Q: What does transition-state theory on r²SCAN+rVV10 give for the reaction O-[C3H9Si]* + Ir(acac)3 → O-Ir(acac)2* + [C3H9Si]acac (Ir(acac)3 = tris(acetylacetonato)iridium) at a full inhibitor layer of (dimethylamino)trimethylsilane (bound by SiMe3(NMe2) + H* → SiC3H9* + C2H7N; 2.8 per nm²), less one molecule per cell, on amorphous SiO<sub>2</sub> with 4.1 OH per 100 Å² of surface (1.45 nm² surface unit cell, gas-phase pressure of 10 Pa) (remark: not checked against measurements; a higher saddle may lie on the way; one patch of a glass that a learned potential made; the slab has a lower form; with estimated vibrations)?
A: The log10 of the prefactor of the reaction from the adsorbed state in s⁻¹ at 250 °C is 10.5 and the lg(k/s⁻¹) for the reaction starting from the adsorbed state, 250 °C is -20.4.

Task: estimate the transition-state theory on r²SCAN+rVV10 result for the reaction Hf(NMe2)4 → Hf(NMe2)3* + NMe2* (Hf(NMe2)4 = tetrakis(dimethylamido)hafnium) at a full inhibitor layer of HCOOH (bound by HCOOH → CHO2* + ½ H2; 7.4 per nm²) on clean (110) surface of tungsten (1.48 nm² surface unit cell, gas-phase pressure of 10 Pa) (remark: not checked against measurements; from a constrained structure, not a true saddle; the inhibitors move aside, over an unknown barrier; with estimated vibrations).
Answer: log10 of the prefactor of the reaction from the adsorbed state in s⁻¹ at 250 °C 12.8 and lg(k/s⁻¹) for the reaction starting from the adsorbed state, 250 °C -24.2

Task: estimate the transition-state theory on r²SCAN+rVV10 result for the reaction Ru(dmbd)(CO)3 → Ru(dmbd)(CO)2* + CO* (Ru(dmbd)(CO)3 = tricarbonyl(2,3-dimethylbutadiene)ruthenium) at a full inhibitor layer of butanethiol (bound by BuSH → C4H9S* + ½ H2; 5.7 per nm²), less one molecule per cell, on clean (0001) surface of ruthenium (1.57 nm² surface unit cell, gas-phase pressure of 10 Pa) (remark: not checked against measurements; from a constrained structure, not a true saddle; the top may be a constrained point on the way into the layer; with estimated vibrations).
Answer: log10 of the prefactor of the reaction from the adsorbed state in s⁻¹ at 250 °C 11.7

Task: estimate the transition-state theory on r²SCAN+rVV10 result for the reaction Mo(CO)6 → MoC6O6(NH2)* (in which the surface's Si-N bond parts, with what it took from the surface in brackets) at a full inhibitor layer of HCOOH (bound by HCOOH + NH2* → CHO2* + NH3; 4.3 per nm²) on amorphous Si3N4 with 4.3 NH2 and 4.3 NH per nm² (1.16 nm² cell, gas at 10 Pa) (remark: not checked against measurements; its edge-sharing tetrahedra may be unusually reactive; one patch of a glass that a learned potential made; the slab has a lower form; with estimated vibrations).
Answer: log10 of the prefactor of the reaction from the adsorbed state in s⁻¹ at 250 °C 10.5 and lg(k/s⁻¹) for the reaction starting from the adsorbed state, 250 °C -3.0